compound	symmetry	system	method	remark	result
α-Al2O3	R-3c	As on O's site, charge 0, spin 1/2, about C2 symmetry, nucleus: O with 4 Al at 1.86 to 2.05 Å, 2.74 Å from the atom with the most spin, mean of 2 alike	hybrid DFT (HSE06)	-	N_p↑ − N_p↓ in the atom's PAW sphere 0.019 electrons
gaseous Si(CH2Ph)Cl3	-	name: (benzyl)trichlorosilane	ωB97X-D3(BJ)	-	r(Si-C) (center to ligand) 1.852 Å; r(Si-Cl) (center to ligand) 2.036 Å; θ_min(C–Si–Cl) 110 °; largest C–Si–Cl bond angle 111 °; Cl–Si–Cl interatomic angle 108 °
wurtzite GaN	-	(N(i) + H(i)) complex, charge 0, C1 symmetry, atom: the defect's N, with 1 N and 2 Ga as neighbours	DFT (r2SCAN)	-	largest eigenvalue of the on-site force-constant matrix (all other atoms held fixed) 38.7 eV/Å²; on-site IFC (intermediate axis, other atoms fixed) 32.1 eV/Å²; on-site force constant along the softest direction (all other atoms fixed) 5.87 eV/Å²
one Ag-for-Si substitution 1.5 Å deep in IrSi(011) with Si termination	-	axes chosen so that b < a < c	BEEF-vdW on rescaled rev-vdW-DF2 geometries	the same calculation in rev-vdW-DF2 missed its lab check on pure metals; metastable, as the impurity lies lower away from the site	ΔE_sub (Ag from Ag(s), Si to Si(s)) 3.49 eV